## amorphous SiO$_{2}$ with a methylated surface, used as a model of SiOCH, having 2.8 Si-CH$_{3}$ and 1.4 OH per square nanometer, H2 adsorbed on a full inhibitor layer of hexamethyldisilazane (bound by SiMe3(NHSiMe3) + H* → SiC3H9* + SiC3H11N; 0.7 per nm²), slab cell with a surface area of 1.45 nm²
transition-state theory on HSE06-D3(BJ)//r²SCAN+rVV10 results
remark: r2SCAN+rVV10 missed its lab check on layers' densities and losses; one patch of a glass that a learned potential made; the slab may have a lower form
log10 of the rate constant of molecular desorption in s⁻¹ (150 °C): 12.9
log10 of the rate constant of molecular desorption in s⁻¹ (250 °C): 12.9
log10 of the rate constant of molecular desorption in s⁻¹ (350 °C): 12.8
log10 of the rate constant of molecular desorption in s⁻¹ (450 °C): 12.8

## bare molybdenum(110), Mo(CO)6 adsorbed on a full inhibitor layer of 1,3-dimethylimidazol-2-ylidene (bound by IMe → C5H7N2* + ½ H2; 2.6 per nm²), less one molecule per cell,, slab cell with a surface area of 1.54 nm²
transition-state theory on r²SCAN+rVV10 results
remark: not checked against measurements; with estimated vibrations
log10 of the rate constant of molecular desorption in s⁻¹ (150 °C): 11.9

## Si(100)-(2×1), with one Cl on each dimer atom, PH3 adsorbed, 1.18 nm² cell
transition-state theory on rev-vdW-DF2//r²SCAN+rVV10 results
remark: not checked against measurements
log10 of the rate constant of molecular desorption in s⁻¹ (350 °C): 13.1
log10 of the rate constant of molecular desorption in s⁻¹ (450 °C): 13.1

## NH$_{2}$/NH-terminated amorphous Si$_{3}$N$_{4}$ (4.3 NH$_{2}$/nm², 4.3 NH/nm²), bis(2,4-dimethylpentadienyl)ruthenium adsorbed on a full inhibitor layer of acetylacetone (enol) (bound by Hacac + NH2* → C5H7O2* + NH3; 3.4 per nm²), slab cell with a surface area of 1.16 nm²
transition-state theory on HSE06-D3(BJ)//r²SCAN+rVV10 results
remark: not checked against measurements; one patch of a glass that a learned potential made; the slab has a lower form; with estimated vibrations
log10 of the rate constant of molecular desorption in s⁻¹ (150 °C): 11.8

## bare tungsten(110), Mo(CO)6 adsorbed on a full inhibitor layer of ethanol (bound by EtOH → C2H5O* + ½ H2; 6.7 per nm²), less one molecule per cell,, slab cell with a surface area of 1.48 nm²
transition-state theory on optB88-vdW//r²SCAN+rVV10 results
remark: not checked against measurements; the reference layer relaxed to a lower form; with estimated vibrations
log10 of the rate constant of molecular desorption in s⁻¹ (150 °C): 12.8

## Ge(100)-(2×1), with one H on each dimer atom, GeCl4 adsorbed, 1.28 nm² cell
transition-state theory on optB88-vdW//r²SCAN+rVV10 results
remark: not checked against measurements
log10 of the rate constant of molecular desorption in s⁻¹ (150 °C): 11.6
log10 of the rate constant of molecular desorption in s⁻¹ (250 °C): 12.4
log10 of the rate constant of molecular desorption in s⁻¹ (350 °C): 12.9

## amorphous Al$_{2}$O$_{3}$ with 7.2 OH/nm², H2 adsorbed on a full inhibitor layer of pivalic acid (bound by tBuCOOH + OH* → C5H9O2* + H2O; 3.6 per nm²), slab cell with a surface area of 1.11 nm²
transition-state theory on ωB97M-V//r²SCAN+rVV10 results
remark: r2SCAN+rVV10 missed its lab check on layers' densities and losses; one patch of a glass that a learned potential made; the slab has a lower form
log10 of the rate constant of molecular desorption in s⁻¹ (150 °C): 12.4
log10 of the rate constant of molecular desorption in s⁻¹ (250 °C): 12.3
log10 of the rate constant of molecular desorption in s⁻¹ (350 °C): 12.2
log10 of the rate constant of molecular desorption in s⁻¹ (450 °C): 12.2

## amorphous HfO$_{2}$ with 6.7 OH/nm², tetrakis(dimethylamido)hafnium adsorbed on a full inhibitor layer of butylamine (bound by BuNH2 + OH* → C4H10N* + H2O; 4.2 per nm²), slab cell with a surface area of 1.19 nm²
transition-state theory on HSE06-D3(BJ)//r²SCAN+rVV10 results
remark: not checked against measurements; one patch of a glass that a learned potential made; with estimated vibrations
log10 of the rate constant of molecular desorption in s⁻¹ (150 °C): 11.1
log10 of the rate constant of molecular desorption in s⁻¹ (250 °C): 12.7

## hydroxylated m-ZrO$_{2}$($\bar{1}$11) slab carrying 4.5 bridging OH per nm², bis(ethylcyclopentadienyl)ruthenium adsorbed on a full inhibitor layer of acetylacetone (enol) (bound by Hacac + OH* → C5H7O2* + H2O; 3.0 per nm²), slab cell with a surface area of 1.33 nm²
transition-state theory on rev-vdW-DF2//r²SCAN+rVV10 results
remark: not checked against measurements; with estimated vibrations
log10 of the rate constant of molecular desorption in s⁻¹ (150 °C): 12.3

## AlN(0001) with every outermost Al atom capped, 75% by NH$_{2}$ and 25% by NH$_{3}$, (cyclopentadienyl)trimethoxohafnium adsorbed, slab cell with a surface area of 1.00 nm²
transition-state theory on r²SCAN+rVV10 results
remark: not checked against measurements; the polar slab has an unscreened field
log10 of the rate constant of molecular desorption in s⁻¹ (150 °C): 12.2

## bare ruthenium(0001), methoxo(methyl)bis(methylcyclopentadienyl)hafnium adsorbed on a full inhibitor layer of acetic acid (bound by AcOH → C2H3O2* + ½ H2; 7.6 per nm²), less one molecule per cell,, slab cell with a surface area of 1.57 nm²
transition-state theory on optB88-vdW//r²SCAN+rVV10 results
remark: not checked against measurements; with estimated vibrations
log10 of the rate constant of molecular desorption in s⁻¹ (150 °C): 10.3
log10 of the rate constant of molecular desorption in s⁻¹ (250 °C): 12.0
log10 of the rate constant of molecular desorption in s⁻¹ (350 °C): 13.0

## clean C54-TiSi$_{2}$(001), tricarbonyl(trimethylenemethane)ruthenium adsorbed on a full inhibitor layer of (dimethylamino)trimethylsilane (bound by SiMe3(NMe2) → SiC3H9* + C2H6N*; 1.3 per nm²), slab cell with a surface area of 1.57 nm²
transition-state theory on optB88-vdW//r²SCAN+rVV10 results
remark: not checked against measurements; the slab has a lower form; with estimated vibrations
log10 of the rate constant of molecular desorption in s⁻¹ (150 °C): 10.4
log10 of the rate constant of molecular desorption in s⁻¹ (250 °C): 12.1

## pristine (100) surface of TiN, W(CO)6 adsorbed on a full inhibitor layer of butanethiol (bound by BuSH → C4H9S* + ½ H2; 5.6 per nm²), slab cell with a surface area of 1.78 nm²
transition-state theory on optB88-vdW//r²SCAN+rVV10 results
remark: not checked against measurements; its electronic state is in doubt; the reference layer relaxed to a lower form; with estimated vibrations
log10 of the rate constant of molecular desorption in s⁻¹ (150 °C): 12.8

## bare Cu(111), bis(cyclopentadienyl)ruthenium adsorbed on a full inhibitor layer of acetic acid (bound by AcOH → C2H3O2* + ½ H2; 6.7 per nm²), 1.48 nm² cell
transition-state theory on optB88-vdW//r²SCAN+rVV10 results
remark: not checked against measurements; with estimated vibrations
log10 of the rate constant of molecular desorption in s⁻¹ (150 °C): 11.1
log10 of the rate constant of molecular desorption in s⁻¹ (250 °C): 12.1
log10 of the rate constant of molecular desorption in s⁻¹ (350 °C): 12.8

## amorphous TiO$_{2}$ with 4.1 OH/nm², H2 adsorbed on a full inhibitor layer of 3-hexyne (bound by hexyne + H* → C6H11*; 2.7 per nm²), slab cell with a surface area of 1.46 nm²
transition-state theory on rev-vdW-DF2//r²SCAN+rVV10 results
remark: r2SCAN+rVV10 missed its lab check on layers' densities and losses; one patch of a glass that a learned potential made
log10 of the rate constant of molecular desorption in s⁻¹ (150 °C): 12.9
log10 of the rate constant of molecular desorption in s⁻¹ (250 °C): 12.9
log10 of the rate constant of molecular desorption in s⁻¹ (350 °C): 12.9
log10 of the rate constant of molecular desorption in s⁻¹ (450 °C): 12.8

## θ-TaN(0001), with a full layer of NH in the places of the next N, butanethiol adsorbed, slab cell with a surface area of 0.89 nm²
transition-state theory on rev-vdW-DF2//r²SCAN+rVV10 results
remark: not checked against measurements; a structure isn't fully relaxed; its electronic state is in doubt
log10 of the rate constant of molecular desorption in s⁻¹ (150 °C): 12.1

## amorphous Ta$_{2}$O$_{5}$ with 4.7 OH/nm², MoCl5 adsorbed on a full inhibitor layer of butylphosphonic acid (bound by BuPO3H2 + OH* → PC4H10O3* + H2O; 4.7 per nm²), slab cell with a surface area of 1.27 nm²
transition-state theory on rev-vdW-DF2//r²SCAN+rVV10 results
remark: not checked against measurements; one patch of a glass that a learned potential made; the slab has a lower form; with estimated vibrations
log10 of the rate constant of molecular desorption in s⁻¹ (250 °C): 12.7